We ran r2SCAN with HSE06's shift on a-Si$_{0.79}$Al$_{0.16}$B$_{0.05}$O$_{1.9}$ (remark: a learned potential made the glass) and found that its calculated Tauc gap is 7.218 eV and its refractive index at 633 nm is 1.484.

When a-Ti$_{0.72}$Ta$_{0.14}$Te$_{0.14}$O$_{2.07}$ is calculated with r2SCAN with HSE06's shift (remark: a learned potential made the glass), the calculated Tauc gap is 3.860 eV and the refractive index at 633 nm is 2.343.

When a-Nb$_{0.53}$Si$_{0.24}$Ti$_{0.23}$O$_{2.27}$ is calculated with r2SCAN with HSE06's shift (remark: a learned potential made the glass), the calculated Tauc gap is 4.302 eV and the refractive index at 633 nm is 2.050.

We ran r2SCAN with HSE06's shift on amorphous Ge15Sb12Se47Te26 (remark: a learned potential made the glass; this method failed a lab check: Tauc gap, between like materials) and found that its calculated Tauc gap is 1.114 eV.